First-principles data

Within HSE06 on r²SCAN geometries, an In atom (neighbours O at 2.09, 2.10, 2.13 and 2.18 Å; nearest metal In at 3.04 Å; 2.18 Å from the defect) at an O vacancy (charge +1; the missing O was bonded to 4 In; nearest metals In at 2.2 Å, In at 2.3 Å, In at 2.5 Å, In at 2.5 Å and Ga at 3.5 Å) in InGaZnO4 (amorphous, low density, 5.53 g/cm³) (remark: not checked against measurements; a learned potential made the glass; this method's Ga and In couplings were 30 to 70% too small in two measured radicals; the isotropic part lacks core polarization; this form is never the stable one in HSE06) is found to have an isotropic ¹¹⁵In hyperfine coupling of 1895 MHz, a principal ¹¹⁵In hyperfine value (smallest in size) of 1849 MHz, a principal ¹¹⁵In hyperfine value (middle in size) of 1855 MHz and a principal ¹¹⁵In hyperfine value (largest in size) of 1980 MHz.